Simulation summary

Within r2SCAN on r2SCAN+rVV10 geometries, a B atom (bonded to 3 C, and to O of the surface) of intact adsorbed BMe3 on monoclinic HfO2(-111) hydroxylated to 2.3 bridged and 2.3 terminal OH groups/nm² (adsorbed at a surface density of 0.76 × 10¹⁴ per cm²) is found to have a ground-state q_Bader(B) of 2.03 e, a Bader charge of B with the core hole (hole charge included) of 0.43 e and a gain in QTAIM electron population of the adsorbate due to the core hole (exaggerates the charge transfer) of 0.34. a Ga dangling bond (backed by two As and one O) near the interface of Al2O3 on cation-terminated In0.5Ga0.5As(001) (0.5 Å into the In0.5Ga0.5As from interface 2, the lower cation-terminated (001) face of In0.5Ga0.5As against Al2O3, total charge -1, reaction: Ga-H + H in a bond of the channel → bare Ga + H2) was studied in HSE06 (remark: one path at one site in one model; the bonds that change differ from those named; not checked against measurements), where its energy of the initial state relative to the neutral dangling bond alone, H2 in the gas and an electron at the conduction edge of In0.5Ga0.5As equals 0.28 eV, its energy of the transition state relative to the neutral dangling bond alone, H2 in the gas and an electron at the conduction edge of In0.5Ga0.5As equals 1.11 eV and its energy of the final state relative to the neutral dangling bond alone, H2 in the gas and an electron at the conduction edge of In0.5Ga0.5As equals 0.42 eV. one F atom on free-standing monolayer h-BN with a single B vacancy whose 3 rim atoms are replaced by O was studied in r2SCAN+rVV10 (remark: barely checked against measurements), where its BE at the most stable site (vs. gas-phase atom, positive if bound) equals 1.73 eV, its energy relative to ½ F2, at its deepest site equals -0.89 eV and its energy of the deepest site relative to adsorption on the pristine sheet equals -0.11 eV. B on Mg's site in MgO (Fm-3m) (charge +1, C3v symmetry) was studied in r2SCAN, where its average B–O bond length over 3 bonds to the defect B equals 1.408 Å and its total magnetic moment (spin contribution) equals 0 Bohr magnetons. Within r2SCAN-D4//ωB97X-D3(BJ), the gas-phase reaction of the precursor Ir(hfac)(CO)2 with the co-reactant NH3, giving IrH(hfac)(NH2)(CO)2 by oxidative addition (hfac: hexafluoroacetylacetonate) (remark: the same calculation in ωB97M-V missed its lab check on transition metals' reaction enthalpies) is found to have a ΔH_rxn at 298 K of 34.0 kJ mol⁻¹. Within rev-vdW-DF2, the band of the Si-O stretch of O bonded to Ga and Si (one mode per cell) at the reacting site after the step O-SiH2(NHtBu)* + H2O → O-SiH2(OH)* + tBuNH2 (earlier: SiH2(NHtBu)2 binds at O-H and loses NHtBu as tBuNH2) on amorphous InGaZnO4 with 6.9 OH per nm² (1.2 nm² cell) (remark: not checked against measurements; one small patch, and a learned potential made the glass; the product may have lower forms) is found to have an out-of-plane IR intensity per cell of 1.4 km/mol. Within PBEsol ΔSCF on r2SCAN+rVV10 geometries, a C atom (in CH3; bonded to 3 H, and to 2 Cu of the surface) of the adsorbed product of the step AlMe3 → AlMe2* + Me* on clean Cu(110) surface (adsorbed at a surface density of 0.93 × 10¹⁴ per cm²) (remark: not checked against measurements; the product may have lower forms) is found to have a vacuum-referenced C 1s BE shift (adsorbate-free substrate's work function added) from the vapor-phase AlMe3 value for C with bonds to 3 H and Al of -1.40 eV. the addition of one C2H4NO2⁻ ligand to [Hg(C2H5NO2)(OH)(H2O)]⁺ in water to form neutral [Hg(C2H4NO2)2] with loss of 2 H2O (ligand, in any protonation state: glycinate) was studied in PBE0-D3(BJ)/SMD//B3LYP-D4 with 12 explicit outer waters (remark: the same calculation in ωB97M-V/SMD missed its lab check; the method's mean absolute error on like measurements is 3.3 log units), where its log₁₀ K_bind (25 °C) equals 11.2. AlN in the flat-layer P6_3/mmc-type hexagonal structure (planarity imposed), with Be on 8.33% and Sn on 8.33% of cation sites (zero stress, one Al40Be4Sn4N48 special quasirandom structure (SQS)) was studied in LDA (remark: not checked against measurements), where its lattice constant a equals 3.271 Å and its unit-cell edge c equals 4.237 Å. Within r2SCAN+rVV10, a C atom (in C2H5S; bonded to 2 H, C and S) of reacted EtSH (split into C2H5S (on Ni) and H (on Ni)) on bare Ni(111) (coverage 1.20 per nm²) (remark: other products may be lower) is found to have a r(C-H) of 1.09 Å, an interatomic distance between bonded C atoms of 1.51 Å, a r(C-S) of 1.85 Å and a height z (z = 0 at the top heavy atom of the adsorbate-free surface) of 3.3 Å. an unsupported (110) nanosheet comprising 2 cationic layers of t-ZrO2 (P42/nmc) (hkl for a 3.6 × 3.6 × 5.2 Å cell, adsorbate-free, in-plane cell optimized, areas quoted as cleaved) was studied in PBEsol on r2SCAN+rVV10 geometries (remark: not checked against measurements; the film left that phase as it relaxed, and what it became depends on the search), where its slab energy in excess of the bulk crystal divided by the total area of both surfaces equals 0.672 J/m2, its relative energy ΔE referenced to monoclinic P21/c bulk equals 633.4 meV per cation and its size of the vacuum-level shift from one face to the other equals 0.00 eV. Within r2SCAN, an In atom (bonded to 6 O; to 5 O without the defect; 2.86 Å from the defect) at interstitial H (charge +1; as a hydroxyl; nearest metals Ga at 2.4 Å, Ga at 2.6 Å, Ga at 2.7 Å, In at 2.8 Å and In at 2.9 Å) in amorphous indium gallium oxide with an atomic In:Ga ratio of 1:5 (remark: not checked against measurements; a learned potential made the glass; without the cell's charged background, about 0.2 eV higher per unit of positive charge; with the core hole its sign may differ) is found to have an initial-state In 1s binding energy relative to the average for indium in the defect-free film of -0.03 eV and an initial-state In 1s core-level binding energy shift relative to the same atom in the defect-free structure of -0.22 eV. Within RPBE on r2SCAN geometries, vacancy-mediated zirconium diffusion in rhodium aluminide (RhAl) (Pm-3m) (substitutional on the Al site, paired with V_Al) (remark: the same calculation in r2SCAN missed its lab check) is found to have a Q at fixed vacancy concentration of 2.07 eV. Within r2SCAN on HSE06 geometries, a nearest-neighbor V_O–Y_Al pair in sapphire (aluminum oxide) (charge +1, spin 1/2, about C1 symmetry, nucleus: O with 4 Al at 1.85 to 1.99 Å, 1.95 Å from the atom with the most spin) (remark: in a test radical the isotropic part was over 25% off the all-electron value) is found to have a ¹⁷O hyperfine coupling (A_xx + A_yy + A_zz)/3 of -40.6 MHz and a uniaxial hyperfine constant b of the oxygen-17 nucleus (A∥ = a + 2b) of -6.61 MHz. H3PO4-facilitated water attack on cluster-modeled SiGe (Si(OH)3-GeH3) with Si-Ge bond rupture in an aqueous medium (3 added explicit waters, c(etchant) = 1 mol/L, along the associative path) was studied in ωB97M-V/C-PCM//B3LYP-D4 (remark: this method missed its lab check; the change with temperature is unreliable; ωB97M-V's barriers for Ge and SiGe are far above those from measured etch rates), where its log10(k_Eyring/s⁻¹) per bond at 80 °C with 1 mol/L etchant equals -1.7 and its log10(k_Eyring/s⁻¹) per bond at 160 °C with 1 mol/L etchant equals -1.0. Within r2SCAN, an O atom (bonded to 4 Zn; 3.32 Å from the defect) at an O vacancy holding one H (charge +1; as H on metal; the missing O was bonded to 4 Zn; nearest metals Zn at 1.9 Å, Zn at 2.0 Å, Zn at 2.1 Å, Zn at 2.7 Å and Zn at 3.4 Å) in amorphous indium zinc oxide with an atomic In:Zn ratio of 1:3 (remark: such values missed their lab check; a learned potential made the glass) is found to have a ¹⁷O QCC (C_Q) of -2.31 MHz and a quadrupole asymmetry parameter η of 0.63.